We ran DFT-PBE on barium calcium lead oxide (Ba2CaPbO) (P4/mmm) and found that its electronic density of states near the Fermi level (within about 0.4 eV) is 0.259 states/eV per atom, its Voigt–Reuss–Hill shear modulus is 24.77 GPa and its Hill Young's modulus EH is 61.02 GPa.
When the point defect Ga(Al) (site 2 of 3) in D023 zirconium trialuminide (I4/mmm) (dopant: Ga, 16.7%) is calculated with DFT-PBEsol, the electronic density of states near the Fermi level (within about 0.4 eV) is 0.269 states/eV per atom.
We ran DFT-r2SCAN on Ni3Sn3Bi (Cm) and found that its electronic density of states near the Fermi level (within about 0.4 eV) is 0.430 states/eV per atom.
We ran DFT-r2SCAN on P substituting for C in GeSiCSn (R3m) (1 in 7) (remark: doubtful) and found that its electronic density of states near the Fermi level (within about 0.4 eV) is 0.130 states/eV per atom.
When the point defect Sb(i)× in Ga3AsSb2 (P3m1) (simulation box of 24 atoms) is calculated with PW91, the electronic density of states near the Fermi level (within about 0.4 eV) is 0.143 states/eV per atom.
We ran DFT-PBEsol on the point defect V(W)× in Ti-W compound TiW (P2_1/m) (simulation box of 32 atoms) and found that its electronic density of states near the Fermi level (within about 0.4 eV) is 1.217 states/eV per atom.
We ran DFT-PBE on the point defect Si(Al) in Ir-Cu-Al compound IrCuAl2 (Pmmm) (doped with 25% silicon and biaxially strained by -3% in the (100) plane) and found that its electronic density of states near the Fermi level (within about 0.4 eV) is 0.358 states/eV per atom.
When the (1 1 0) facet of ZrGeSi (F222) (8.9 Å slab) is calculated with DFT (LDA), the electronic density of states near the Fermi level (within about 0.4 eV) is 0.559 states/eV per atom.
We ran vdW-DF-C09 on ordered Sn0.25Si0.75 (C2) and found that its electronic density of states near the Fermi level (within about 0.4 eV) is 0.181 states/eV per atom.
We ran r2SCAN+rVV10 on the point defect Bi(W) (site 1 of 2) in tungsten mononitride (P6_3/mmc) (dopant: Bi, 6.25%) (remark: doubtful: differences from other cells or methods may come from unequal k-meshes, smearings or other settings) and found that its electronic density of states near the Fermi level (within about 0.4 eV) is 0.337 states/eV per atom.
We ran DFT-PBE on the point defect Ga(Al) in Co-Al compound CoAl3 (Pm-3m) (1 out of 24) and found that its electronic density of states near the Fermi level (within about 0.4 eV) is 0.406 states/eV per atom.
When ordered Hf0.75Zr0.25Al3 (Amm2) is calculated with DFT-PBEsol (remark: doubtful: it relaxed to a cell whose proportions differ from the given one's by over 8%), the electronic density of states near the Fermi level (within about 0.4 eV) is 0.296 states/eV per atom and the energy of mixing ΔE_mix (reference states: ZrAl3 and HfAl3, both in space group Fmmm) is -0.012 meV/atom.
We ran rev-vdW-DF2 on TiNbSi4 (Amm2) and found that its electronic density of states near the Fermi level (within about 0.4 eV) is 0.400 states/eV per atom.
We ran LAK on the point defect P(Se) (site 2 of 3) in HfPtSe3Te (P3m1) (doped with 16.7% phosphorus and biaxially strained by -1% in the (0001) plane) and found that its electronic density of states near the Fermi level (within about 0.4 eV) is 0.250 states/eV per atom.
When the point defect Al(Si) (next to 5 Si and 5 W) in ordered WGe0.5Si1.5 (Aem2) (dopant: Al, 16.7%) is calculated with vdW-DF-cx, the electronic density of states near the Fermi level (within about 0.4 eV) is 0.237 states/eV per atom.
We ran DFT (LDA) on the point defect W(Ta) (next to 3 Ag, 3 Cu and 6 Ta) in Ta-Ag-Cu compound Ta2AgCu3 (P3m1) (dopant: W, 25%) and found that its electronic density of states near the Fermi level (within about 0.4 eV) is 0.572 states/eV per atom.
We ran DFT-r2SCAN on the point defect Ta(Nb) (site 5 of 5) in titanium niobium nitride (TiNb7N8) (Pmm2) (dopant: Ta, 7.14%) and found that its electronic density of states near the Fermi level (within about 0.4 eV) is 0.265 states/eV per atom.
When the point defect Ge(Si)× (site 3 of 3) in GeSi3C3Sn (P3m1) (simulation box of 32 atoms) is calculated with DFT-PBE, the electronic density of states near the Fermi level (within about 0.4 eV) is 0.127 states/eV per atom.
When Ni substituting for Co (site 2 of 4) in Ti2NbCo8Al (Pmm2) (1 in 16) is calculated with DFT-r2SCAN (remark: doubtful), the electronic density of states near the Fermi level (within about 0.4 eV) is 1.036 states/eV per atom, the spin polarization ratio near the Fermi energy is -27.69 %, the cell spin magnetic moment is 17.86 μB and the maximum atom-resolved spin moment is 1.615 μB.
When a neutral S vacancy in Ni3S4 (Fd-3m) (28-atom cell) is calculated with DFT-r2SCAN, the electronic density of states near the Fermi level (within about 0.4 eV) is 0.508 states/eV per atom.
When tin carbide (P3m1) is calculated with PW91, the electronic density of states near the Fermi level (within about 0.4 eV) is 0.111 states/eV per atom.
We ran DFT-PBE on the point defect Sb(S) (next to 3 W) in niobium tungsten sulfide (NbWS4) (P-6m2) (1 out of 16) and found that its electronic density of states near the Fermi level (within about 0.4 eV) is 0.487 states/eV per atom.
When the point defect Si(Ge) (site 5 of 7) in Ge7C (P3m1) (1 out of 28) is calculated with DFT-r2SCAN, the electronic density of states near the Fermi level (within about 0.4 eV) is 0.107 states/eV per atom.
When Fe6PtNi (Fm-3m) is calculated with DFT-r2SCAN, the electronic density of states near the Fermi level (within about 0.4 eV) is 0.910 states/eV per atom, the spin polarization ratio near the Fermi energy is -71.59 % and the maximum atom-resolved spin moment is 2.958 μB.
When the point defect Sr(Ba) in barium zirconium ruthenium oxide (Ba2ZrRuO6) (P4/mmm) (1 out of 8) is calculated with DFT-r2SCAN, the electronic density of states near the Fermi level (within about 0.4 eV) is 0.200 states/eV per atom, the spin polarization ratio near the Fermi energy is -75.94 %, the cell spin magnetic moment is 8.411 μB and the maximum atom-resolved spin moment is 1.171 μB.
We ran WC on WMo3Ge4Si4 (P4mm) and found that its electronic density of states near the Fermi level (within about 0.4 eV) is 0.205 states/eV per atom.
We ran DFT (LDA) on the point defect Al(Si) (next to 4 C) in Ge2SiC (P3m1) (1 out of 8) and found that its electronic density of states near the Fermi level (within about 0.4 eV) is 0.138 states/eV per atom.
We ran DFT-PBE on Ti5Al2C3 MAX phase and found that its electronic density of states near the Fermi level (within about 0.4 eV) is 0.356 states/eV per atom.
When the point defect N(C) (site 4 of 4) in Sn2Si3C4Ge (Cm) (1 out of 12) is calculated with r2SCAN+SOC, the electronic density of states near the Fermi level (within about 0.4 eV) is 0.147 states/eV per atom.
When Bi substituting for Hf (site 2 of 4) in Hf4TiC2N3 (Cm) (1 in 12) is calculated with DFT-PBEsol, the electronic density of states near the Fermi level (within about 0.4 eV) is 0.281 states/eV per atom.
When ZrMoS4 (Pmmn) is calculated with DFT (LDA), the electronic density of states near the Fermi level (within about 0.4 eV) is 0.569 states/eV per atom.
When the point defect V(Mo)× (site 1 of 2) in titanium molybdenum sulfide (TiMo3S8) (P-6m2) (simulation box of 36 atoms) is calculated with DFT (LDA), the electronic density of states near the Fermi level (within about 0.4 eV) is 0.357 states/eV per atom.